{"compound": "Ag5 In3", "space_group": "P3m1, #156", "system": "neutral Ag vacancy (site 4 of 5), 32-atom supercell", "method": "r2SCAN+rVV10", "density of electronic states g(E) within roughly 0.4 eV on either side of the Fermi level [states/eV per atom]": 0.314}
{"compound": "Al1 O6 Sr2 Zr1", "space_group": "Fm-3m, #225", "system": "Sn on the Zr site, 1/4 substitution", "method": "r2SCAN+SOC", "density of electronic states g(E) within roughly 0.4 eV on either side of the Fermi level [states/eV per atom]": 0.480}
{"compound": "O7 Ti4", "space_group": "P-1, #2", "system": "Nb on the Ti site (site 4 of 4), 1/16 substitution", "method": "DFT (r2SCAN)", "unit-cell parameter a [Å]": 5.589, "b [Å]": 6.965, "unit-cell parameter c [Å]": 7.103, "mean dopant–neighbour distance over the 6 closest atoms [Å]": 2.066, "change in average atomic volume [%]": 0.807}
{"compound": "Nb5 Ta1 Ti1 V5", "space_group": "P2/m, #10", "method": "rev-vdW-DF2", "calculated energy gap [eV]": 0.00}
{"compound": "(11-20) Cd2 Pb1 S1 Te2 surface", "space_group": "P3m1, #156", "system": "thickness t = 9.3 Å", "method": "DFT (PBEsol)", "surface energy per unit area [J/m^2]": 0.22}
{"compound": "LiNbO3-type ZnTiO3", "system": "W on the Zn site, 1/8 substitution", "method": "DFT (PBEsol)", "total spin magnetic moment of the cell [μ_B]": 1.996}
{"compound": "Ti9InGa2N3", "space_group": "P-3m1", "method": "DFT (r2SCAN)", "remark": "doubtful: the cell and its end members may not have kept one structure", "energy of mixing ΔE_mix (reference states: Ti3InN and Ti3GaN, both in space group Pm-3m) [meV atom⁻¹]": 4.047}
{"compound": "F1 La4 P3", "space_group": "Cmmm, #65", "system": "Se on the P site (site 2 of 2), 1/12 substitution", "method": "DFT (r2SCAN)", "remark": "doubtful: the cells may differ in a second way, such as a distortion that only some of them made, so their differences needn't come from the stated change", "substitutional energy [eV]": -0.92}
{"compound": "(0 1 0) Ca3 Ni2 Sn4 surface", "space_group": "C2/m, #12", "system": "thickness t = 9.1 Å", "method": "DFT-LDA", "calculated energy gap [eV]": 0.00}
{"compound": "Al2 Sr1 Te4", "space_group": "Cccm, #66", "system": "neutral Al vacancy, relative to the pure elements, supercell of 28 atoms", "method": "DFT (r2SCAN)", "defect formation energy [eV]": 3.20}
{"compound": "antifluorite Mg2Ge", "system": "Bi on the Mg site, 1/32 substitution", "method": "DFT (r2SCAN)", "unit-cell parameter a [Å]": 6.397, "mean dopant–neighbour distance over the 4 closest atoms [Å]": 2.911, "change in average atomic volume [%]": 1.480}
{"compound": "Ag1 Ti1 Zr1", "space_group": "P4/nmm, #129", "method": "SevenNet-l3i5 (machine-learned potential)", "GH [GPa]": 30.22, "Hill-averaged Young's modulus [GPa]": 83.33, "c11 [GPa]": 130.0, "c12 [GPa]": 103.5, "c13 [GPa]": 100.5, "c33 [GPa]": 167.1}